Computed values

Calculations on an isolated pair of neutral Be atoms (lowest electronic state found, relative to the separate atoms) with scalar-relativistic PBE0 (remark: not checked against measurements) yield an interatomic potential at 0.6 Å of 42.58 eV, an interatomic potential at 0.7 Å of 29.05 eV, an interatomic potential at 0.8 Å of 21.07 eV, an interatomic potential at 0.9 Å of 15.74 eV, an interatomic potential at 1 Å of 11.77 eV and an interatomic potential at 1.1 Å of 8.657 eV.

With scalar-relativistic CCSD(T), we obtain for the Br + Pd system (two neutral atoms in free space) (lowest state found, E(AB) − E(A) − E(B)) (remark: not checked against measurements) an interatomic potential at 1.8 Å of 1.652 eV, an interatomic potential at 2 Å of -1.223 eV and an interatomic potential at 2.2 Å of -2.293 eV.

With scalar-relativistic Hartree-Fock, we obtain for the Li + Tl system (two neutral atoms in free space) (lowest state found, E(AB) − E(A) − E(B)) (remark: not checked against measurements) an interatomic potential at 0.4 Å of 782.1 eV, an interatomic potential at 0.45 Å of 565.4 eV, an interatomic potential at 0.5 Å of 418.8 eV and an interatomic potential at 0.6 Å of 245.0 eV.

Calculations on the Mg + Ag system (two neutral atoms in free space) (lowest state found, E(AB) − E(A) − E(B)) with scalar-relativistic r2SCAN (remark: not checked against measurements) yield an interatomic potential at 1.1 Å of 62.34 eV, an interatomic potential at 1.2 Å of 39.49 eV, an interatomic potential at 1.3 Å of 25.22 eV, an interatomic potential at 1.4 Å of 16.19 eV, an interatomic potential at 1.5 Å of 10.37 eV and an interatomic potential at 1.6 Å of 6.550 eV.